Simulation summary

Compound	Space group	Case	Functional	Remark	Result
rhombohedral Bi2Sn3Se6	R-3m, No. 166	hole-type charge carriers	r2SCAN with spin–orbit coupling	The undoped crystal's own electrons and holes change the coefficient by 10 μV/K or more up to 10¹⁹ per cm³ at 300 K, up to 10²⁰ at 600 K and up to 10²⁰ at 900 K, and the second set's often at heavier doping and lower temperature too. Those values hang on the overlap, and on giving electrons and holes the same relaxation time. r2SCAN can close a real gap. HSE06 gives these bands a gap of 0.06 eV	(PF/τ)_max (300 K) 20 ×10¹⁰ W/(m K² s); (PF/τ)_max (600 K) 35 ×10¹⁰ W/(m K² s); (PF/τ)_max (900 K) 41 ×10¹⁰ W/(m K² s)
monoclinic Cs3AlGe2O7	C2/c, No. 15	hole-type charge carriers	HSE06 with spin–orbit coupling	The holes are so heavy that they may hop rather than move in bands, which the calculation assumes	(PF/τ)_max (600 K) 4.0 ×10¹⁰ W/(m K² s); (PF/τ)_max (900 K) 3.9 ×10¹⁰ W/(m K² s)
orthorhombic Cu2ZnGeSe2S2	Fmm2, No. 42	hole-type charge carriers	HSE06 with spin–orbit coupling	-	(PF/τ)_max (300 K) 13 ×10¹⁰ W/(m K² s); (PF/τ)_max (600 K) 43 ×10¹⁰ W/(m K² s); (PF/τ)_max (900 K) 74 ×10¹⁰ W/(m K² s)
rhombohedral Bi2Ge3Te6	R-3m, No. 166	hole-type charge carriers	r2SCAN with spin–orbit coupling	The undoped crystal's own electrons and holes change the coefficient by 10 μV/K or more up to 10¹⁸ per cm³ at 300 K, up to 10²⁰ at 600 K and up to 10²⁰ at 900 K, and the second set's often at heavier doping and lower temperature too. Those values hang on the gap, and on giving electrons and holes the same relaxation time. r2SCAN usually makes a gap too narrow. HSE06 gives these bands a gap of 0.19 eV	(PF/τ)_max (300 K) 41 ×10¹⁰ W/(m K² s); (PF/τ)_max (600 K) 65 ×10¹⁰ W/(m K² s); (PF/τ)_max (900 K) 75 ×10¹⁰ W/(m K² s)
orthorhombic Ba2Sn	Pnma, No. 62	electron carriers	r2SCAN with spin–orbit coupling	The undoped crystal's own electrons and holes change the coefficient by 10 μV/K or more up to 10¹⁹ per cm³ at 600 K and up to 10¹⁹ at 900 K, and the second set's often at heavier doping and lower temperature too. Those values hang on the gap, and on giving electrons and holes the same relaxation time. r2SCAN usually makes a gap too narrow. HSE06 gives these bands a gap of 0.38 eV	peak thermoelectric power factor per relaxation time at 900 K for a thermopower magnitude of 100 μV/K or more 21 ×10¹⁰ W/(m K² s)
orthorhombic Sr2SnS3F2	Pnma, No. 62	hole-type charge carriers	HSE06 with spin–orbit coupling	-	(PF/τ)_max (300 K) 8.2 ×10¹⁰ W/(m K² s); (PF/τ)_max (600 K) 20 ×10¹⁰ W/(m K² s); (PF/τ)_max (900 K) 27 ×10¹⁰ W/(m K² s)
hexagonal Sr2CuZn2P3	P63/mmc, No. 194	hole-type charge carriers	HSE06 with spin–orbit coupling	-	(PF/τ)_max (300 K) 8.1 ×10¹⁰ W/(m K² s); (PF/τ)_max (600 K) 19 ×10¹⁰ W/(m K² s); (PF/τ)_max (900 K) 28 ×10¹⁰ W/(m K² s)
tetragonal Mg2Zn3SeS4	I-4m2, No. 119	hole-type charge carriers	HSE06 with spin–orbit coupling	-	(PF/τ)_max (300 K) 28 ×10¹⁰ W/(m K² s); (PF/τ)_max (600 K) 52 ×10¹⁰ W/(m K² s); (PF/τ)_max (900 K) 69 ×10¹⁰ W/(m K² s)
Ag4P2S7	C2/c	electrons	HSE06 with spin–orbit coupling	-	(PF/τ)_max (600 K) 17 ×10¹⁰ W/(m K² s); (PF/τ)_max (900 K) 25 ×10¹⁰ W/(m K² s)
Ca4Ta2O9	P-3c1	electrons	HSE06 with spin–orbit coupling	The electrons are so heavy that they may hop rather than move in bands, which the calculation assumes	(PF/τ)_max (300 K) 8.5 ×10¹⁰ W/(m K² s); (PF/τ)_max (600 K) 11 ×10¹⁰ W/(m K² s); (PF/τ)_max (900 K) 11 ×10¹⁰ W/(m K² s)
orthorhombic TaPtTe5	Cmcm, No. 63	hole-type charge carriers	r2SCAN with spin–orbit coupling	The undoped crystal's own electrons and holes change the coefficient by 10 μV/K or more up to 10²¹ per cm³ at 300 K, up to 10²¹ at 600 K and up to 10²¹ at 900 K, and the second set's often at heavier doping and lower temperature too. Those values hang on the overlap, and on giving electrons and holes the same relaxation time. r2SCAN can close a real gap	(PF/τ)_max (600 K) 0.43 ×10¹⁰ W/(m K² s); (PF/τ)_max (900 K) 0.73 ×10¹⁰ W/(m K² s)
trigonal KLaFe(CN)6	P-31c, No. 163	electron carriers	r2SCAN with spin–orbit coupling	The electrons are so heavy that they may hop rather than move in bands, which the calculation assumes	(PF/τ)_max (300 K) 0.69 ×10¹⁰ W/(m K² s); (PF/τ)_max (600 K) 0.48 ×10¹⁰ W/(m K² s); (PF/τ)_max (900 K) 0.52 ×10¹⁰ W/(m K² s)
La2YInO6	P21/c	holes	r2SCAN with spin–orbit coupling	-	(PF/τ)_max (300 K) 19 ×10¹⁰ W/(m K² s); (PF/τ)_max (600 K) 29 ×10¹⁰ W/(m K² s); (PF/τ)_max (900 K) 31 ×10¹⁰ W/(m K² s)
trigonal AgZnAlF6	P-31c, No. 163	hole-type charge carriers	HSE06 with spin–orbit coupling	The holes are so heavy that they may hop rather than move in bands, which the calculation assumes	(PF/τ)_max (300 K) 19 ×10¹⁰ W/(m K² s)
tetragonal MgC2	P42/mnm, No. 136	hole-type charge carriers	HSE06 with spin–orbit coupling	-	(PF/τ)_max (300 K) 41 ×10¹⁰ W/(m K² s); (PF/τ)_max (600 K) 81 ×10¹⁰ W/(m K² s); (PF/τ)_max (900 K) 100 ×10¹⁰ W/(m K² s)
rhombohedral Sb2Se2S	R-3m, No. 166	electron carriers	r2SCAN with spin–orbit coupling	The undoped crystal's own electrons and holes change the coefficient by 10 μV/K or more up to 10¹⁸ per cm³ at 300 K, up to 10¹⁹ at 600 K and up to 10¹⁹ at 900 K, and the second set's often at heavier doping and lower temperature too. Those values, of which some even have their sign reversed, hang on the gap, and on giving electrons and holes the same relaxation time. r2SCAN usually makes a gap too narrow. HSE06 gives these bands a gap of 0.18 eV	(PF/τ)_max (600 K) 9.0 ×10¹⁰ W/(m K² s); (PF/τ)_max (900 K) 26 ×10¹⁰ W/(m K² s)
51R-SiC	-	electron carriers	r2SCAN with spin–orbit coupling	-	(PF/τ)_max (300 K) 12 ×10¹⁰ W/(m K² s); (PF/τ)_max (600 K) 34 ×10¹⁰ W/(m K² s); (PF/τ)_max (900 K) 57 ×10¹⁰ W/(m K² s)
monoclinic Ba3Sr2Si2N6	C2/c, No. 15	hole-type charge carriers	r2SCAN with spin–orbit coupling	-	(PF/τ)_max (300 K) 8.7 ×10¹⁰ W/(m K² s); (PF/τ)_max (600 K) 16 ×10¹⁰ W/(m K² s); (PF/τ)_max (900 K) 18 ×10¹⁰ W/(m K² s)
BiScO3	C2/c	holes	r2SCAN with spin–orbit coupling	-	(PF/τ)_max (300 K) 15 ×10¹⁰ W/(m K² s); (PF/τ)_max (600 K) 25 ×10¹⁰ W/(m K² s); (PF/τ)_max (900 K) 28 ×10¹⁰ W/(m K² s)
RbCuO	I4/mmm	holes	HSE06 with spin–orbit coupling	The holes are so heavy that they may hop rather than move in bands, which the calculation assumes	(PF/τ)_max (300 K) 10 ×10¹⁰ W/(m K² s); (PF/τ)_max (600 K) 14 ×10¹⁰ W/(m K² s); (PF/τ)_max (900 K) 15 ×10¹⁰ W/(m K² s)
anti-Ruddlesden–Popper Ba4As2O	I4/mmm, No. 139	electron carriers	r2SCAN with spin–orbit coupling	The undoped crystal's own electrons and holes change the coefficient by 10 μV/K or more up to 10¹⁸ per cm³ at 900 K, and the second set's often at heavier doping and lower temperature too. Those values hang on the gap, and on giving electrons and holes the same relaxation time. r2SCAN usually makes a gap too narrow. HSE06 gives these bands a gap of 1.13 eV	peak thermoelectric power factor per relaxation time at 600 K for a thermopower magnitude of 100 μV/K or more 6.8 ×10¹⁰ W/(m K² s)
CdZn4S5	P3m1	holes	r2SCAN with spin–orbit coupling	-	peak thermoelectric power factor per relaxation time at 600 K for a thermopower magnitude of 100 μV/K or more 7.3 ×10¹⁰ W/(m K² s)
NASICON-type RbSn2(PO4)3	-	hole-type charge carriers	r2SCAN with spin–orbit coupling	The holes are so heavy that they may hop rather than move in bands, which the calculation assumes	(PF/τ)_max (300 K) 4.9 ×10¹⁰ W/(m K² s); (PF/τ)_max (600 K) 5.4 ×10¹⁰ W/(m K² s); (PF/τ)_max (900 K) 6.1 ×10¹⁰ W/(m K² s)
NaZnAs	P4/nmm	holes	HSE06 with spin–orbit coupling	-	(PF/τ)_max (300 K) 17 ×10¹⁰ W/(m K² s); (PF/τ)_max (600 K) 52 ×10¹⁰ W/(m K² s); (PF/τ)_max (900 K) 84 ×10¹⁰ W/(m K² s)
orthorhombic Ba5In4Te4S7	Imm2, No. 44	electron carriers	r2SCAN with spin–orbit coupling	-	(PF/τ)_max (300 K) 3.8 ×10¹⁰ W/(m K² s); (PF/τ)_max (600 K) 13 ×10¹⁰ W/(m K² s); (PF/τ)_max (900 K) 23 ×10¹⁰ W/(m K² s)
triclinic Ge5Si11	P1, No. 1	electron carriers	HSE06 with spin–orbit coupling	-	(PF/τ)_max (900 K) 65 ×10¹⁰ W/(m K² s)
tetragonal PbTiO4	I41md, No. 109	electron carriers	HSE06 with spin–orbit coupling	-	(PF/τ)_max (300 K) 5.7 ×10¹⁰ W/(m K² s); (PF/τ)_max (600 K) 19 ×10¹⁰ W/(m K² s); (PF/τ)_max (900 K) 38 ×10¹⁰ W/(m K² s)
monoclinic BaMo2TeO9	P21, No. 4	hole-type charge carriers	r2SCAN with spin–orbit coupling	The holes are so heavy that they may hop rather than move in bands, which the calculation assumes	(PF/τ)_max (600 K) 9.0 ×10¹⁰ W/(m K² s); (PF/τ)_max (900 K) 9.5 ×10¹⁰ W/(m K² s)
Bi2Sn2Te5	P-3m1	holes	r2SCAN with spin–orbit coupling	The undoped crystal's own electrons and holes change the coefficient by 10 μV/K or more up to 10¹⁹ per cm³ at 300 K, up to 10²⁰ at 600 K and up to 10²⁰ at 900 K, and the second set's often at heavier doping and lower temperature too. Those values hang on the overlap, and on giving electrons and holes the same relaxation time. r2SCAN can close a real gap. HSE06 gives these bands no gap	(PF/τ)_max (900 K) 63 ×10¹⁰ W/(m K² s)
monoclinic K2B2S7	C2/c, No. 15	electron carriers	r2SCAN with spin–orbit coupling	-	(PF/τ)_max (900 K) 42 ×10¹⁰ W/(m K² s)
α-KB3H8	-	hole-type charge carriers	HSE06 with spin–orbit coupling	-	(PF/τ)_max (300 K) 24 ×10¹⁰ W/(m K² s); (PF/τ)_max (600 K) 29 ×10¹⁰ W/(m K² s); (PF/τ)_max (900 K) 29 ×10¹⁰ W/(m K² s)
alpha-BaZrF6	-	hole-type charge carriers	r2SCAN with spin–orbit coupling	The holes are so heavy that they may hop rather than move in bands, which the calculation assumes	(PF/τ)_max (300 K) 6.4 ×10¹⁰ W/(m K² s); (PF/τ)_max (600 K) 6.4 ×10¹⁰ W/(m K² s); (PF/τ)_max (900 K) 5.8 ×10¹⁰ W/(m K² s)